Calculations on the (001) surface of RhCo [I4₁/amd] (film thickness 12.9 Å) with PET-OMat-S (machine-learned potential) yield an E_surf of 2.34 J m⁻². Calculations on the (10-10) surface of MnFeSi [P-62m] (film thickness 21.8 Å) with PET-OMat-S (machine-learned potential) yield an E_surf of 2.32 J m⁻². Calculations on the (10-10) surface of delafossite AgInO₂ [R-3m] (film thickness 3.8 Å) with DFT (r2SCAN) yield an E_surf of 1.50 J m⁻². Calculations on the (100) surface of La₂NBi [P4/nmm] (film thickness 9.5 Å) with PET-OMat-S (machine-learned potential) yield an E_surf of 0.66 J m⁻². With MACE-MPA-0 (machine-learned potential), we obtain for the (001) surface of SrBiAs [Cmcm] (film thickness 6.5 Å) an E_surf of 0.45 J m⁻². With r2SCAN+SOC, we obtain for the (110) surface of Hf5CN4 [C2/m] (6.0 Å film) (remark: doubtful: it includes the strain energy of another functional's geometry) an E_surf of 2.83 J m⁻². Calculations on the (10-10) surface of CoAl6Ge2 [P-62m] (17.2 Å film) with DFT (r2SCAN) yield an E_surf of 0.76 J m⁻². With DFT (r2SCAN), we obtain for the (010) surface of NaSr₃Sb₂H [Immm] (film thickness 12.2 Å) an E_surf of 0.71 J m⁻². Calculations on the (101) surface of Mg5IrPd4 [P4/mmm] (9.3 Å film) with DFT (r2SCAN) yield an E_surf of 1.73 J m⁻². Calculations on the (10-10) surface of LaNiIn [P-62m] (film thickness 6.4 Å) with PET-OMat-S (machine-learned potential) yield an E_surf of 0.92 J m⁻². With DFT (LDA), we obtain for the (110) surface of SrCaPtAu [F-43m] (film thickness 10.2 Å) (remark: doubtful: it includes the strain energy of another functional's geometry) an E_surf of 0.74 J m⁻². With r2SCAN+SOC, we obtain for the (010) surface of Hf3Ti2In [Cmmm] (19.8 Å film) (remark: doubtful: it includes the strain energy of another functional's geometry) an E_surf of 2.15 J m⁻². With DFT (LDA), we obtain for the (010) surface of Sc₂AgGa₂ [C2/m] (film thickness 8.5 Å) (remark: doubtful: it includes the strain energy of another functional's geometry) an E_surf of 1.62 J m⁻². With PET-OMat-S (machine-learned potential), we obtain for the (11-20) surface of Co₃Al [P-6m2] (film thickness 7.7 Å) an E_surf of 2.02 J m⁻². Calculations on the (010) surface of CaPtGa2 [Cmcm] (5.0 Å film) with SevenNet-0 (machine-learned potential) yield an E_surf of 0.53 J m⁻². Calculations on the (10-11) surface of Mg₄Au₂In [R-3m] (film thickness 4.0 Å) with MACE-MPA-0 (machine-learned potential) yield an E_surf of 0.70 J m⁻².